| crystal | space group | system | method | remark | result | measured |
|---|---|---|---|---|---|---|
| monoclinic YSc5P6 | C2/m | (010) facet, 11.3 Å thick | HSE06 | - | density of states within about 0.2 eV of the Fermi level 0.120 states/eV per atom | - |
| orthorhombic Pd2B | Pnnm | (001) facet, 7.8 Å thick | HSE06 | - | density of states within about 0.2 eV of the Fermi level 0.323 states/eV per atom | - |
| rhombohedral Zr2AlN | R-3m | (11-20) facet, 4.8 Å thick | optPBE-vdW | - | density of states within about 0.2 eV of the Fermi level 0.499 states/eV per atom | - |
| tetragonal VHfTaC3 | I4mm | (110) facet, 8.8 Å thick | PBEsol | - | density of states within about 0.2 eV of the Fermi level 0.391 states/eV per atom | - |
| Hf2ZrIn3 | - | slab model of the (010) surface, thickness ≈ 13 Å, indexed as {110} in the underlying tetragonal cell | r2SCAN | - | density of states within about 0.2 eV of the Fermi level 0.620 states/eV per atom | - |
| ScPdP | P-62m | (10-10) surface, 5.7 Å film | PBEsol | - | density of states within about 0.2 eV of the Fermi level 0.528 states/eV per atom | - |
| rhombohedral Sr2P | R-3m | - | r2SCAN | - | density of states within about 0.2 eV of the Fermi level 0.446 states/eV per atom; mean Fermi velocity 3.935 10⁵ m/s | - |
| monoclinic MnPt6Ni5 | P2/m | (001) facet, 12.9 Å thick | PBEsol | - | density of states within about 0.2 eV of the Fermi level 1.538 states/eV per atom; spin polarisation near the Fermi level -24.37 %; largest spin moment on one atom 3.338 μB | - |
| tetragonal HoAu2 | I4/mmm | (001) facet, 4.5 Å thick | PBEsol | doubtful | density of states within about 0.2 eV of the Fermi level 1.349 states/eV per atom | - |
| monoclinic CoCu2Al4 | Cm | (010) facet, 4.1 Å thick | PBEsol+SOC | - | density of states within about 0.2 eV of the Fermi level 0.542 states/eV per atom; largest spin moment on one atom 1.368 μB; largest orbital moment on one atom, in size 0.053 μB | - |
| tetragonal LiUN2 | I4_1/amd | (001) facet, 16.5 Å thick | PBEsol | - | density of states within about 0.2 eV of the Fermi level 0.917 states/eV per atom; spin polarisation near the Fermi level 96.51 %; largest spin moment on one atom 0.844 μB | - |
| Fe3Ni2 | Pmna | - | r2SCAN | - | density of states within about 0.2 eV of the Fermi level 0.664 states/eV per atom; spin polarisation near the Fermi level -60.56 %; largest spin moment on one atom 2.809 μB | Fe0.6Ni0.4 (alloy, Fm-3m): ordered moment = 2.44 μB (polycrystal, for Fe, 298 K, disordered, neutron scattering) |
| orthorhombic MnAl2Ge | Cmcm | (001) facet, 3.9 Å thick | PBEsol+SOC | - | density of states within about 0.2 eV of the Fermi level 0.518 states/eV per atom; largest spin moment on one atom 0.464 μB; largest orbital moment on one atom, in size 0.004 μB | - |
| hexagonal Hf5In | P-62m | (10-10) facet, 4.7 Å thick | r2SCAN+D3(BJ) | - | density of states within about 0.2 eV of the Fermi level 1.809 states/eV per atom | - |
| orthorhombic HfIrAl2 | Cmcm | (010) facet, 9.6 Å thick | r2SCAN | - | density of states within about 0.2 eV of the Fermi level 0.434 states/eV per atom | - |
| tetragonal Hf2Ni2Au | P4/mbm | (100) facet, 3.5 Å thick | MS-PBEl | - | density of states within about 0.2 eV of the Fermi level 0.774 states/eV per atom | - |
| tetragonal NbAu2Ag | P4/mmm | (110) facet, 4.1 Å thick | rMS-RPBEl | - | density of states within about 0.2 eV of the Fermi level 0.758 states/eV per atom | - |
| LaPt | - | slab model of the (110) surface, thickness ≈ 13 Å | PBEsol+U | - | density of states within about 0.2 eV of the Fermi level 0.545 states/eV per atom | - |
| IrNi4 | - | slab model of the (100) surface, ~8 Å slab cut parallel to the {310} planes of the cubic parent structure | HISS | - | density of states within about 0.2 eV of the Fermi level 0.194 states/eV per atom; spin polarisation near the Fermi level -6.63 %; largest spin moment on one atom 1.115 μB | - |
| La2YRhPd2Sn3 | Amm2 | (010) surface, 19.6 Å film | HSE06 | - | density of states within about 0.2 eV of the Fermi level 0.340 states/eV per atom | - |
| V2ZnN | P63/mmc | (10-10) surface, 7.4 Å film | BEEF-vdW | - | density of states within about 0.2 eV of the Fermi level 0.859 states/eV per atom | - |
| tetragonal NdIr2Ge2 | P4/nmm | - | HISS | - | density of states within about 0.2 eV of the Fermi level 0.402 states/eV per atom; spin polarisation near the Fermi level -2.02 %; largest spin moment on one atom 3.038 μB | - |
| hexagonal Nb2Co3Ge | P6_3/mmc | (10-10) facet, 8.4 Å thick | PBEsol | - | density of states within about 0.2 eV of the Fermi level 1.283 states/eV per atom | - |
| tetragonal Nb2TiMoC4 | I-4m2 | (100) facet, 8.8 Å thick | r2SCAN | - | density of states within about 0.2 eV of the Fermi level 0.451 states/eV per atom | - |
| hexagonal BaPdAs | P-6m2 | (11-20) facet, 4.3 Å thick | r2SCAN | doubtful | density of states within about 0.2 eV of the Fermi level 1.038 states/eV per atom | - |
| RhNi4 | I4/mmm | (110) surface, 5.4 Å film | HSE06 | doubtful: the run may have ended in a false, metastable or unconverged electronic or spin state | density of states within about 0.2 eV of the Fermi level 0.231 states/eV per atom; spin polarisation near the Fermi level -10.82 %; largest spin moment on one atom 1.253 μB | - |
| hexagonal NbCu2 | P6/mmm | (11-20) facet, 6.4 Å thick | HSE06 | - | density of states within about 0.2 eV of the Fermi level 0.616 states/eV per atom | - |
| hexagonal La3RhAl3Sn2 | P-62m | (10-10) facet, 6.4 Å thick | rev-vdW-DF2 | - | density of states within about 0.2 eV of the Fermi level 0.854 states/eV per atom | - |
| Zr3Ga5 | Cmcm | (110) surface, 11.0 Å film | r2SCAN | - | density of states within about 0.2 eV of the Fermi level 0.560 states/eV per atom | - |
| monoclinic WTi2VC4 | C2/m | (010) facet, 7.5 Å thick | HSE06 | - | density of states within about 0.2 eV of the Fermi level 0.277 states/eV per atom | - |
| tetragonal Y5Zn | P4/mmm | (110) facet, 5.0 Å thick | r2SCAN | - | density of states within about 0.2 eV of the Fermi level 1.928 states/eV per atom | - |
| rhombohedral BaCa6 | R-3 | (10-10) facet, 4.7 Å thick | PBEsol | - | density of states within about 0.2 eV of the Fermi level 1.930 states/eV per atom | - |